bare Ru(0001) surface, RuO4 adsorbed on a full inhibitor layer of N,N-dimethylaniline (bound by PhNMe2 → C8H10N* + ½ H2; 1.9 per nm²), less one molecule per cell,, lateral cell area: 1.57 nm²; optB88-vdW//r²SCAN+rVV10 (remark: not checked against measurements); molecular adsorption energy (negative if bound) -4.25 eV
Al + Pd system (two neutral atoms in free space), lowest potential curve found, separated-atom asymptote set to zero; scalar-relativistic PBE0 (remark: not checked against measurements); interaction energy (0.2 Å apart) 10779.1 eV; interaction energy (0.25 Å apart) 6609.0 eV; interaction energy (0.3 Å apart) 4343.7 eV; interaction energy (0.35 Å apart) 3024.8 eV; interaction energy (0.4 Å apart) 2159.7 eV; interaction energy (0.45 Å apart) 1549.3 eV
substitutional aluminum on an tungsten site in a-W64B20N16, site average; r²SCAN (remark: a learned potential made the glass); Bader charge of Al 2.12 e; Bader volume of Al 5.0 Å³; magnetic moment of Al 0.0 μB; distance from Al to its nearest atom 2.05 Å
polar orthorhombic (Pca21) Hf0.5Zr0.5O2 with Ga on 6.25% of the cation sites and compensating vacancies on 1.56% of the O sites, (001) film at -2% biaxial strain, one quasi-random Hf15Zr15Ga2O63 cell; r²SCAN+rVV10; effective coordination number of Ga 5.3; mean bond length of Ga 1.968 Å; effective coordination number of Hf 6.7; mean bond length of Hf 2.115 Å; effective coordination number of Zr 6.6; mean bond length of Zr 2.123 Å
elemental silicon (Fd-3m, cubic), slip by 1/2[1-10] on the (111) plane, glide-set slip; PBEsol on r²SCAN geometries (remark: not checked against measurements); unstable stacking fault energy (also relaxed sideways) 1747 mJ/m²
gas-phase reaction La(NiPr2)3 → LaH(NiPr2)2 + iPrN=CMe2; ωB97M(2)//PBE0-D3(BJ) (remark: not checked against measurements; the saddle lies below the separated products); activation enthalpy at 298 K (one step) 88.9 kJ/mol
amorphous SiO2 with 1.4 free OH per nm², etch step (*O)3Si(OH) + HCl(g) → (*O)2SiCl(OH) + *OH (HCl breaking the Si-O back bond), at the Si that starts bonded to O at 1.62, O at 1.64, O at 1.64 and O at 1.66 Å, whose 1.66 Å bond breaks, 1.45 nm² cell; HSE06-D3(BJ)//r²SCAN+rVV10 with a ωB97M-V cluster correction (remark: r2SCAN+rVV10 missed its lab check on barriers; one patch of a glass that a learned potential made; one site of one small amorphous model; other bonds change too; the surface is metastable, as it has a lower form); activation barrier (from the adsorbed state) 1.22 eV; transition-state energy (relative to the separated reactants) 0.81 eV; reverse barrier 2.26 eV; overall barrier (largest rise from any state to a later one) 1.22 eV
the gas-phase dissociative ionization e⁻ + Si(NMe2)2(OH) → Si(NMe2)2⁺ + OH + 2 e⁻; PBE0-D3(BJ)//ωB97X-D3(BJ) (remark: not checked against measurements); thermochemical threshold energy at 0 K 10.82 eV
D022 Al3V(112) with a flat, clean surface, primitive 2D unit cell of the surface; LAK + Boltzmann transport (remark: the same calculation in r2SCAN missed its lab check on pure metals); diffuseness 1 - p of electron scattering (share of drift momentum lost, 0 if specular) 0.585; added resistivity times thickness per surface of a thick film (averaged over current directions) 112.00 μΩ cm nm; added resistivity times thickness per surface of a thick film (current along [11-1]) 133.32 μΩ cm nm; added resistivity times thickness per surface of a thick film (current along [1-10]) 91.09 μΩ cm nm; diffuseness 1 - p of electron scattering (share of drift momentum lost, 0 if specular) (before relaxation) 0.567; added resistivity times thickness per surface of a thick film (if it were fully diffuse) 191.47 μΩ cm nm
amorphous InGaZnO4 generated with a cooling rate of 3 K/ps, Ga atom (bonded to 4 O; 2.83 Å from the defect) at interstitial H (charge -1; as H on metal; nearest metals In at 1.8 Å, Ga at 2.1 Å, Ga at 2.6 Å, Ga at 2.8 Å and Ga at 2.8 Å); HSE06 on r²SCAN geometries (remark: such values missed their lab check; a learned potential made the glass; usually not the lowest form at this charge; includes a lasting rearrangement of the glass; the sign means little, as η is near 1); quadrupole coupling C_Q of ⁷¹Ga -10.5 MHz
attack of H3PO4(aq) that breaks the Si–N bond of Si(NH2)2F-NHSiH3 (a cluster representing silicon nitride), no further explicit waters, etchant at 1 mol/L, associative path; DLPNO-CCSD(T)/CBS//B3LYP-D4 plus ωB97M-V/SMD solvation (remark: this method missed its lab check); Gibbs energy of the reactant complex relative to the separated reactants (25 °C) -2.5 kJ/mol; Gibbs energy of the first transition state relative to the separated reactants (Si-O forms, 25 °C) 3.5 kJ/mol; Gibbs energy of the first intermediate relative to the separated reactants (adduct, 25 °C) -43.3 kJ/mol; Gibbs energy of the second transition state relative to the separated reactants (H transfer, 25 °C) -25.1 kJ/mol; Gibbs energy of the second intermediate relative to the separated reactants (adduct, 25 °C) -51.5 kJ/mol; Gibbs energy of the third transition state relative to the separated reactants (Si-N breaks, 25 °C) -15.3 kJ/mol
an adlayer of atomic I on Hf/N-terminated HfN(100), 1.03 nm² cell; rev-vdW-DF2 (remark: the program warned about an electronic state); work function (3.9 per nm²) 4.95 eV; mean Bader charge per adsorbate (3.9 per nm²) -0.58 e; work function (4.9 per nm²) 5.22 eV; mean Bader charge per adsorbate (4.9 per nm²) -0.52 e; work function (5.8 per nm²) 5.09 eV; mean Bader charge per adsorbate (5.8 per nm²) -0.51 e